{"formula": "Pd2B", "sg": "Pnnm", "xc": "vdW-DF", "theoretical band gap [eV]": 0.00}
{"formula": "Ca2HfZrSb4", "sg": "P2/m", "case": "Bi substituting for Sb (next to 3 Ca, 1 Hf and 2 Zr), 1 in 16", "xc": "GGA-PBEsol", "density of states within about 0.4 eV of the Fermi level [states/eV per atom]": 0.280}